{"formula": "V-Rh compound VRh₇", "sg": "Fm-3m", "case": "neutral antisite Rh on the vanadium sublattice, rhodium-rich, 32 atoms/cell", "xc": "hybrid DFT (HSE06)", "remark": "doubtful: it includes the strain energy of another functional's geometry", "formation energy [eV]": -0.2}
{"formula": "Cd4HgZnS6", "sg": "P3m1", "case": "neutral S vacancy (site 2 of 6), 36-atom cell, from the pure elements", "xc": "DFT (LDA)", "remark": "doubtful: it includes the strain energy of another functional's geometry", "formation energy [eV]": 3.3}
{"formula": "Sc-Ni-Ga compound Sc₆NiGa₂", "sg": "P-62m", "case": "neutral antisite Ni on the Sc sublattice (13-fold site), 27-atom cell, μi = μi(pure element)", "xc": "PET-OMat-S (machine-learned potential)", "formation energy [eV]": 0.5}
{"formula": "cesium tin bromide (CsSn₂Br₅)", "sg": "Fmmm", "case": "neutral Br interstitial, 32-atom cell, μi = μi(pure element)", "xc": "PBEsol+D3", "remark": "doubtful: it includes the strain energy of another functional's geometry", "formation energy [eV]": -0.1}
{"formula": "Sr-Zn-Ga compound SrZn₃Ga₉", "sg": "P-1", "case": "neutral interstitial H, 26-atom cell, μi = μi(pure element)", "xc": "DFT (r2SCAN)", "formation energy [eV]": 0.3}
{"formula": "Pb5Sn2Se7", "sg": "P-1", "case": "neutral Se vacancy (next to 5 Pb and 1 Sn), 28-atom cell, from the pure elements", "xc": "hybrid DFT (HSE06)", "remark": "doubtful: it includes the strain energy of another functional's geometry", "formation energy [eV]": 2.2}
{"formula": "MoVS3Se", "sg": "Pmm2", "case": "neutral V vacancy (next to 2 S and 4 Se), 24-atom cell, from the pure elements", "xc": "r²SCAN+D3(BJ)", "formation energy [eV]": 5.2}
{"formula": "niobium platinum oxide (Nb₅Pt₃O)", "sg": "P6₃/mcm", "case": "neutral antisite Pt on the Nb sublattice (8-fold site), 36-atom cell, μi = μi(pure element)", "xc": "DFT (LDA)", "remark": "doubtful: it includes the strain energy of another functional's geometry", "formation energy [eV]": 0.5}
{"formula": "Mo-Cr-Ir compound MoCr₄Ir", "sg": "F-43m", "case": "neutral antisite Ir on the Cr sublattice, 24-atom cell, μi = μi(pure element)", "xc": "DFT (PBEsol)", "formation energy [eV]": -0.1}
{"formula": "Ti-Co-Al compound Ti₆Co₇Al₁₆", "sg": "Fm-3m", "case": "neutral missing Co atom (site 1 of 2), 29-atom cell, μi = μi(pure element)", "xc": "PET-OMat-S (machine-learned potential)", "formation energy [eV]": 1.2}
{"formula": "S1 Se2 Sr3", "sg": "Immm", "case": "neutral missing Se atom, 30-atom cell, μi = μi(pure element)", "xc": "r²SCAN+D4", "remark": "doubtful: it includes the strain energy of another functional's geometry", "formation energy [eV]": 5.2}
{"formula": "nickel tantalum sulfide (NiTa₂S₆)", "case": "neutral missing S atom (next to 1 Ni) in a sheet, 27-atom cell, μi = μi(pure element)", "xc": "DFT (LDA)", "remark": "doubtful: it includes the strain energy of another functional's geometry", "formation energy [eV]": 2.7}
{"formula": "hafnium titanium nitride (Hf₅TiN₆)", "sg": "R32", "case": "neutral interstitial B, 48-atom cell, μi = μi(pure element)", "xc": "r²SCAN+SOC", "remark": "doubtful: it includes the strain energy of another functional's geometry", "formation energy [eV]": 4.4}
{"formula": "MgPt2Ga", "sg": "P63/mmc", "case": "neutral Pt vacancy, 32-atom cell, from the pure elements", "xc": "DFT (PBEsol)", "formation energy [eV]": 1.3}
{"formula": "La6 P2 S3 Si1", "sg": "C2/m", "case": "neutral antisite Si on the P sublattice, 36-atom cell, μi = μi(pure element)", "xc": "PET-OMAD-S (machine-learned potential)", "formation energy [eV]": 1.9}
{"formula": "In-Sn compound In₃Sn₅", "sg": "Pmmm", "case": "neutral antisite Sn on the In sublattice (next to 2 In and 10 Sn), tin-rich, 32 atoms/cell", "xc": "DFT (PBEsol)", "formation energy [eV]": 0.0}
{"formula": "yttrium zirconium indium oxide (Y₂ZrInO)", "sg": "P4/mmm", "case": "neutral antisite Zr on the Y sublattice, 30-atom cell, μi = μi(pure element)", "xc": "OFR2", "remark": "doubtful: it includes the strain energy of another functional's geometry", "formation energy [eV]": 0.6}
{"formula": "Y-Au-Zn compound Y₄Au₃Zn", "sg": "Pmm2", "case": "neutral missing Y atom (next to 3 Au and 4 Zn), 32-atom cell, μi = μi(pure element)", "xc": "DFT (r2SCAN)", "formation energy [eV]": 2.8}
{"formula": "Ge1 Hf3 O8", "sg": "P2/m", "case": "neutral interstitial H, 24-atom cell, μi = μi(pure element)", "xc": "SevenNet-0 (machine-learned potential)", "formation energy [eV]": 0.7}
{"formula": "Ge4 Mo3 Si4 Ta1", "sg": "Pm", "case": "neutral interstitial C, 24-atom cell, μi = μi(pure element)", "xc": "LAK", "remark": "doubtful: it includes the strain energy of another functional's geometry", "formation energy [eV]": 2.9}
{"formula": "Ca1 Cu2 S4 Si1", "sg": "I-42m", "case": "neutral interstitial Ar, 32-atom cell, μi = μi(pure element)", "xc": "DFT (r2SCAN)", "formation energy [eV]": 3.1}
{"formula": "C1 Ge7 Si4 Sn4", "sg": "Pm", "case": "neutral missing Sn atom (site 2 of 4), 32-atom cell, μi = μi(pure element)", "xc": "rMS-RPBEl", "remark": "doubtful: it includes the strain energy of another functional's geometry", "formation energy [eV]": 1.9}
{"formula": "P2 Se4 Zr5", "sg": "C2/m", "case": "neutral antisite P on the Zr sublattice (site 3 of 3), 33-atom cell, μi = μi(pure element)", "xc": "MS-B86bl", "remark": "doubtful: it includes the strain energy of another functional's geometry", "formation energy [eV]": 3.8}
{"formula": "Sr-Ca-Pt-Pd compound SrCa₂Pt₈Pd", "sg": "C2/m", "case": "neutral missing Pt atom (7-fold site), 36-atom cell, μi = μi(pure element)", "xc": "PET-MAD-S 1.6 (machine-learned potential)", "formation energy [eV]": 2.0}